According to hybrid DFT (HSE06), hexagonal Ta3S4 (P63/m) has a density of states within about 0.4 eV of the Fermi level of 0.275 states/eV per atom. At the DFT (PBEsol) level, a (110)-oriented surface of cubic InAgLaMg (F-43m) (5.1 Å thick layer) shows a work function of 3.36 eV. According to vdW-DF-cx, trigonal Ni2Cu2ScLa (P-3m1) (remark: doubtful: it includes the strain energy of another functional's geometry) has an energy of mixing from LaScCu4 and LaScNi4 in the P6/mmm structure of -7.563 meV/atom. At the HISS level, tetragonal ScMgNO (P4/mmm) shows a shear modulus (Hill average) of 155.9 GPa, a Young's modulus (Hill average) of 371.1 GPa, an elastic constant C11 of 420.1 GPa, an elastic constant C12 of 62.47 GPa, an elastic constant C13 of 113.2 GPa and an elastic constant C33 of 376.6 GPa. According to WC, a (110)-oriented surface of tetragonal CrW3V4 (P4/mmm) (10.7 Å thick layer) (remark: doubtful: it includes the strain energy of another functional's geometry) has a surface energy of 3.26 J/m². According to DFT (LDA), a (100)-oriented surface of orthorhombic Na2K3I5 (Immm) (9.5 Å thick layer) (remark: doubtful: it includes the strain energy of another functional's geometry) has a surface energy of 0.28 J/m². According to DFT (PBEsol), a neutral calcium antisite on the barium site (Ca_Ba) in trigonal Au2CaBaAs2 (P-3m1) (24-atom cell, μi = μi(pure element)) has a formation energy of 0.51 eV. According to HSEsol+SOC, a (100)-oriented surface of tetragonal BiSO (I4/mmm) (7.8 Å thick layer) has a calculated smallest direct gap of 1.450 eV. According to hybrid DFT (HSE06), antimony substituting for tellurium (Sb_Te) in orthorhombic FrTe (Pbam) (1/16 substitution) has a substitution energy of 1.47 eV. According to WC, cubic V (Im-3m) has a density of states within about 0.4 eV of the Fermi level of 1.648 states/eV per atom. According to DFT (PBEsol), a neutral fluorine vacancy (V_F) (next to 1 Al) in weberite-type AlCoAg2F7 (44-atom cell, μi = μi(pure element)) (remark: doubtful: the cell isn't fully relaxed) has a formation energy of 3.28 eV. At the DFT (PBEsol) level, a (100)-oriented surface of tetragonal CoRh (I41/amd) (3.6 Å thick layer) shows a work function of 4.85 eV. At the hybrid DFT (HSE06) level, oxygen substituting for carbon (O_C) in tetragonal Mn3GeC (I4/mcm) (1/8 substitution) (remark: doubtful: the result may owe much to the strain of another method's geometry) shows a density of states within about 0.4 eV of the Fermi level of 0.301 states/eV per atom, a spin polarisation near the Fermi level of -8.91 %, a net spin moment of the cell of 64.07 μB and a largest spin moment on one atom of 3.300 μB. According to DFT (LDA), Ge substituting for As (site 1 of 2) in Al7P5As2 (R3m) (1 in 8) (remark: doubtful: it includes the strain energy of another functional's geometry) has a substitution energy of 1.80 eV. According to DFT (PBEsol), RuCo4Al4Si (Amm2) has a density of states within about 0.4 eV of the Fermi level of 0.409 states/eV per atom and an energy of mixing from RuCo4Al5 and RuCo4Si5 in the Cmmm structure of -37.15 meV/atom. At the TASK level, a neutral I vacancy in HfTeHI (R3m) (28-atom cell) shows a net spin moment of the cell of 1 μB and a largest spin moment on one atom of 0.130 μB. At the RS-DDH level, indium substituting for sulfur (In_S) (site 1 of 3) in monoclinic HfS3 (P21/m) (In doping level: 4.17%) (remark: doubtful) shows a net spin moment of the cell of 1 μB. According to HSE06+D3(BJ), an isolated sheet of monoclinic Mo4WSe10 (Cm) (1-layer-thick film) has a mean electron effective mass of 0.42 electron masses. According to DFT (PBEsol), tetragonal Ga2ZnIr3 (P4/mmm) has a volume of 13.6 Å³ per atom. At the MACE-MPA-0 (machine-learned potential) level, tetragonal Pd4TaMg3 (P4/mmm) shows a lowest optical phonon at the zone centre (negative if imaginary) of 54.50 cm⁻¹. According to DFT (r2SCAN), the (010) surface of Sc2Ge2Se5 (Cm) (8.2 Å film) has an electron affinity of 3.73 eV. According to DFT (PBEsol), orthorhombic Ti2NbHfO8 (Cmmm) has a longitudinal speed of sound in a polycrystal of 7.660 km/s, a transverse speed of sound in a polycrystal of 4.058 km/s and an elastic Debye temperature of 603.0 K. According to DFT (r2SCAN), the (100) surface of BaSrAu4 (Immm) (9.5 Å film) has a mean distance to the nearest neighbour of 2.942 Å, a distance between the film's outermost nuclei of 7.109 Å and a shortest distance between two atoms of 2.715 Å. According to DFT (r2SCAN), monoclinic Pd8SbP2 (C2/m) has a volume of 15.4 Å³ per atom. According to PET-MAD-S 1.6 (machine-learned potential), Li3AcBi2 (P-3m1) has an elastic constant C44 of 22.52 GPa, a Poisson's ratio (Hill average) of 0.215, a longitudinal speed of sound in a polycrystal of 2.903 km/s, a transverse speed of sound in a polycrystal of 1.750 km/s and an elastic Debye temperature of 194.1 K. According to DFT (r2SCAN), NaCl-type ZrAs has a density of states within about 0.4 eV of the Fermi level of 0.513 states/eV per atom and a highest zone-centre vibration of the computed cell of 232.8 cm⁻¹. At the PET-OMat-S (machine-learned potential) level, a neutral cobalt vacancy (V_Co) (12-fold site) in hexagonal Co7P4 (P-6m2) (Co-rich limit, 33-atom supercell) shows a formation energy of -0.49 eV. At the DFT (LDA) level, a neutral silver antisite on the magnesium site (Ag_Mg) (next to 4 Ag, 8 Ca and 2 Mg) in monoclinic AgMg2Ca3 (C2/m) (36-atom supercell) shows a density of states within about 0.4 eV of the Fermi level of 0.759 states/eV per atom. According to hybrid DFT (HSE06), titanium substituting for zinc (Ti_Zn) (site 2 of 2) in alpha-V2Zn3O8 (1/6 substitution) has a calculated gap between filled and empty levels of 1.897 eV, a net spin moment of the cell of 2 μB and a largest spin moment on one atom of 0.750 μB. At the r²SCAN+D3(BJ) level, a (010)-oriented surface of monoclinic GaCdAgTe3 (Cm) (6.7 Å thick layer) shows a calculated smallest direct gap of 1.449 eV. According to r²SCAN+rVV10, palladium substituting for platinum (Pd_Pt) in tetragonal AlPt2MgBa (I-4m2) (1/10 substitution) has a density of states within about 0.4 eV of the Fermi level of 0.432 states/eV per atom. According to MACE-MPA-0+D3(BJ) (machine-learned potential), triclinic Pd4Rb5K3S4Se4 (P1) has a formation energy of -0.95 eV per atom.